According to DFT (r2SCAN), InAl2NP2 (Imm2) (+3% biaxial strain parallel to (001), zero out-of-plane strain) has a ΔE vs. the undeformed cell of 21.91 meV per atom and a direction-averaged in-plane stress σ_ip (positive for tension) of 6.113 GPa.

According to MACE-MPA-0 (machine-learned potential), Cd2HfSnO6 (R3) (+1.5% biaxial strain in the (0001) plane) has a ΔE vs. the undeformed cell of 5.565 meV per atom and a direction-averaged in-plane stress σ_ip (positive for tension) of 4.581 GPa.